DFT results

Cu1 Fe3 Mn2 O24 P6 (P1, #1) / r2SCAN+U / mean atoms-in-molecules (AIM) basin volume for Cu 8.1 Å^3 / mean atoms-in-molecules (AIM) basin volume for Mn 9.1 Å^3 / mean atoms-in-molecules (AIM) basin volume for Fe 7.6 Å^3 / mean atoms-in-molecules (AIM) basin volume for P 2.8 Å^3 / mean atoms-in-molecules (AIM) basin volume for O 14.8 Å^3
Au1 Cu3 S2 (R3̄m, #166) / DFT (r2SCAN) / mean atoms-in-molecules (AIM) basin volume for Cu 18.3 Å^3 / mean atoms-in-molecules (AIM) basin volume for Au 27.3 Å^3 / mean atoms-in-molecules (AIM) basin volume for S 21.5 Å^3
YNi5Sb3 (Cmcm) / DFT (r2SCAN) / mean atoms-in-molecules (AIM) basin volume for Y 15.5 Å^3 / mean atoms-in-molecules (AIM) basin volume for Ni 13.1 Å^3 / mean atoms-in-molecules (AIM) basin volume for Sb 23.0 Å^3
Ba6PtAu2In (R3) / DFT (r2SCAN) / mean atoms-in-molecules (AIM) basin volume for Ba 38.7 Å^3 / mean atoms-in-molecules (AIM) basin volume for Pt 49.4 Å^3 / mean atoms-in-molecules (AIM) basin volume for Au 48.6 Å^3 / mean atoms-in-molecules (AIM) basin volume for In 72.2 Å^3
B4 Co1 Y1 (I4/mmm, #139) / DFT (r2SCAN) / mean atoms-in-molecules (AIM) basin volume for Y 13.0 Å^3 / mean atoms-in-molecules (AIM) basin volume for Co 11.2 Å^3 / mean atoms-in-molecules (AIM) basin volume for B 8.8 Å^3
Ga1 Sr6 Zn5 (Cmmm, #65) / DFT (r2SCAN) / mean atoms-in-molecules (AIM) basin volume for Sr 21.9 Å^3 / mean atoms-in-molecules (AIM) basin volume for Zn 36.1 Å^3 / mean atoms-in-molecules (AIM) basin volume for Ga 39.7 Å^3
Ba1 Cl2 O8 (Fddd, #70) / DFT (r2SCAN) / mean atoms-in-molecules (AIM) basin volume for Ba 23.7 Å^3 / mean atoms-in-molecules (AIM) basin volume for Cl 5.2 Å^3 / mean atoms-in-molecules (AIM) basin volume for O 14.8 Å^3
Al1 Ca1 O5 Pa1 (C2/c, #15) / DFT (r2SCAN) / mean atoms-in-molecules (AIM) basin volume for Ca 13.2 Å^3 / mean atoms-in-molecules (AIM) basin volume for Al 3.6 Å^3 / mean atoms-in-molecules (AIM) basin volume for Pa 15.5 Å^3 / mean atoms-in-molecules (AIM) basin volume for O 16.6 Å^3